First-principles data

Formula; Space group; Case; Functional; Remark; Result
Sn2Ge2SeTe3; Pm; ε_biax = +0.5% in the (001) plane; rev-vdW-DF2; -; "ΔE vs. the undeformed cell 0.290 meV per atom; average in-plane normal stress (+ tensile, − compressive) 0.345 GPa"
HfSSe; P2/m; uniaxial [001] strain of +0.5%; PBE+D3(BJ); -; "ΔE vs. the undeformed cell 0.200 meV per atom; uniaxial normal stress (compression negative) 0.618 GPa"
NaAuTe; P63/mmc; +1% uniaxial strain along [0001]; PBE+D3(BJ); -; "ΔE vs. the undeformed cell 0.170 meV per atom; uniaxial normal stress (compression negative) 0.266 GPa"
CoPtNi2Al4; I4/mmm; -0.5% biaxial strain in the (001) plane; SevenNet-l3i5 (machine-learned potential); -; "ΔE vs. the undeformed cell 0.134 meV per atom; average in-plane normal stress (+ tensile, − compressive) -0.330 GPa"
barium lead hafnium oxide BaPbHf2O6; P4/mmm; ε_biax = -1.6% in the (001) plane; PET-OMAD-S (machine-learned potential); -; "ΔE vs. the undeformed cell 8.921 meV per atom; average in-plane normal stress (+ tensile, − compressive) -6.570 GPa"
Ti2N2ClBr; Pmm2; +1.5% biaxial (001) strain at constant perpendicular cell length; LDA; -; "ΔE vs. the undeformed cell 6.447 meV per atom; average in-plane normal stress (+ tensile, − compressive) 3.977 GPa"
Cd2Hg2S3Se; P3m1; ε_biax = +1% in the (10-10) plane; PET-OMat-S (machine-learned potential); -; "ΔE vs. the undeformed cell 1.203 meV per atom; average in-plane normal stress (+ tensile, − compressive) 0.703 GPa"
ordered GaSe0.5S0.5; -; 2D sheet, +4.5% in-plane biaxial strain; PBEsol; -; "ΔE vs. the undeformed cell 32.04 meV per atom; average in-plane stress σ_2D (+ tensile, − compressive) 3.682 N/m"
ordered Cd0.5Zn0.5Te; P3m1; uniaxial [11-20] strain of -1.5%; PBE; -; "ΔE vs. the undeformed cell 1.157 meV per atom; uniaxial normal stress (compression negative) -0.686 GPa"
CSi2; C2/m; ε_biax = -2.4% in the (100) plane; PBEsol; doubtful: it includes the strain energy of another functional's geometry; ΔE vs. the undeformed cell 4.309 meV per atom
strontium palladium oxide SrPdO2; P4/mmm; ε_biax = +1% in the (100) plane; PET-MAD-S 1.6 (machine-learned potential); -; "ΔE vs. the undeformed cell 2.151 meV per atom; average in-plane normal stress (+ tensile, − compressive) 2.338 GPa"
silver indium chloride AgInCl4; C2/m; ε_biax = -1.5% in the (100) plane; LDA; -; "ΔE vs. the undeformed cell 2.261 meV per atom; average in-plane normal stress (+ tensile, − compressive) -1.050 GPa"
In2NP; P3m1; -0.8% uniaxial strain along [1-100]; MACE-MPA-0 (machine-learned potential); -; "ΔE vs. the undeformed cell 0.364 meV per atom; uniaxial normal stress (compression negative) -0.709 GPa"
tetragonal germanium(IV) oxide; -; ε_biax = -0.5% in the (001) plane; PBE; -; "ΔE vs. the undeformed cell 0.612 meV per atom; average in-plane normal stress (+ tensile, − compressive) -1.707 GPa"
potassium hexabromoselenate(IV); Fm-3m; +2% strain along [111], no Poisson relaxation; r2SCAN; -; "ΔE vs. the undeformed cell 0.921 meV per atom; uniaxial normal stress (compression negative) 0.511 GPa"
perovskite-type rubidium niobate; Amm2; uniaxial [001] strain of -1.2%; PET-OMat-S (machine-learned potential); -; "ΔE vs. the undeformed cell 0.449 meV per atom; uniaxial normal stress (compression negative) -0.854 GPa"
cobalt nickel silicide Co4NiSi10; R-3m; +4.5% [1-100]/[0001] shear strain; GFN1-xTB (tight binding); -; "ΔE vs. the undeformed cell 3.106 meV per atom; shear stress 1.648 GPa"
strontium ruthenium niobium oxide Sr2RuNbO6; I4/m; +2.25% biaxial (001) strain at constant perpendicular cell length; MACE-MPA-0 (machine-learned potential); -; "ΔE vs. the undeformed cell 12.87 meV per atom; average in-plane normal stress (+ tensile, − compressive) 6.676 GPa"
2H-carborundum; P6_3mc; uniaxial [1-100] strain of +2.4%; EDIP (force field); -; "ΔE vs. the undeformed cell 6.886 meV per atom; uniaxial normal stress (compression negative) 8.864 GPa"
AlBN2; P-4m2; ε_biax = -1.2% in the (001) plane; LDA; -; "ΔE vs. the undeformed cell 3.817 meV per atom; average in-plane normal stress (+ tensile, − compressive) -6.438 GPa"
hafnium(IV) sulfide; Fd-3m; ε_biax = -2% in the (111) plane; PET-MAD-S 1.6+D3(BJ) (machine-learned potential); -; "ΔE vs. the undeformed cell 6.721 meV per atom; average in-plane normal stress (+ tensile, − compressive) -2.480 GPa"
ordered Si0.5Ge0.5; R3m; +1% biaxial (0001) strain at constant perpendicular cell length; PET-MAD-S 1.6 (machine-learned potential); -; "ΔE vs. the undeformed cell 2.535 meV per atom; average in-plane normal stress (+ tensile, − compressive) 1.863 GPa"
InGaSSe; P-6m2; -3% uniaxial strain along [1-100]; PBE+D3(BJ); -; "ΔE vs. the undeformed cell 5.293 meV per atom; uniaxial normal stress (compression negative) -2.204 GPa"
face-centered cubic aluminium; -; +2% strain along [111], no Poisson relaxation; PET-OMAD-S (machine-learned potential); -; "ΔE vs. the undeformed cell 2.623 meV per atom; uniaxial normal stress (compression negative) 2.481 GPa"
indium aluminum arsenide InAl2As3; C222; uniaxial [010] strain of -0.8%; MACE-MPA-0+D3(BJ) (machine-learned potential); -; "ΔE vs. the undeformed cell 0.203 meV per atom; uniaxial normal stress (compression negative) -0.328 GPa"
cubic perovskite barium metatitanate; -; ε_biax = +3% in the (110) plane; PBEsol; -; "ΔE vs. the undeformed cell 24.53 meV per atom; average in-plane normal stress (+ tensile, − compressive) 10.06 GPa"
Li3Al2Bi2 intermetallic; C2/m; ε_biax = -2.4% in the (100) plane; PBEsol; doubtful; ΔE vs. the undeformed cell 4.394 meV per atom
potassium cadmium antimonide KCdSb; P4/nmm; ε_biax = -2% in the (001) plane; LDA; -; "ΔE vs. the undeformed cell 4.838 meV per atom; average in-plane normal stress (+ tensile, − compressive) -1.273 GPa"
ZrPCl; P3m1; ε_biax = -1.6% in the (0001) plane; PBE+D3(BJ); -; "ΔE vs. the undeformed cell 4.917 meV per atom; average in-plane normal stress (+ tensile, − compressive) -2.107 GPa"
hexagonal InGaO3; -; ε_biax = -1.5% in the (11-20) plane; PET-OMat-S (machine-learned potential); -; "ΔE vs. the undeformed cell 4.113 meV per atom; average in-plane normal stress (+ tensile, − compressive) -3.658 GPa"
ordered Sc0.8In0.2N; R-3m; ε_biax = +3% in the (0001) plane; PBEsol; doubtful; ΔE vs. the undeformed cell 28.09 meV per atom
Li2PbNAs; P4/mmm; +1% biaxial strain in the (001) plane, other dimensions held; MACE-MPA-0 (machine-learned potential); -; "ΔE vs. the undeformed cell 1.648 meV per atom; average in-plane normal stress (+ tensile, − compressive) 1.568 GPa"